Computed values

formula & symmetry & case & theory & remark & result \\
\hline
V8Tc & R-3 & - & r2SCAN & - & bulk modulus B0 179 GPa \\
zinc-blende CdS & F-43m & interstitial Cu & a hydrogen-like model (on r2SCAN's band mass) & a hydrogen-like estimate & donor depth below Ec 0.03 eV; ionization energy of the deepest defect level, measured from the nearer band edge 0.03 eV \\
PbMg(BO3)2 & No. 148 & - & r2SCAN+rVV10 & - & ρ_calc 5.77 g/cm³; formation energy with respect to competing phases -19 meV per atom; cohesive energy Ec 5.76 eV atom⁻¹ \\
MgCd2Te3 & Cc & interstitial Cu & r2SCAN+rVV10, against HSE06's band edges & - & donor depth below Ec 0.05 eV; acceptor ionization energy 2.10 eV; ionization energy of the deepest defect level, measured from the nearer band edge 0.05 eV \\
Ti3Zn2O & No. 213 & - & r2SCAN+rVV10 & - & ρ_calc 6.17 g/cm³; formation energy with respect to competing phases -8 meV per atom; cohesive energy Ec 4.67 eV atom⁻¹; N(EF) 0.70 per eV per atom \\
Ta7Nb8SnC16 & P-1 & no spin & r2SCAN & - & heat of formation -0.49 eV atom⁻¹ \\
Ti4PdCu & No. 65 & - & r2SCAN & - & magnetic moment 0.00 μB/atom \\
V3Zn & No. 223 & - & OFR2 & - & ρ_calc 6.81 g/cm³; N(EF) 1.24 per eV per atom \\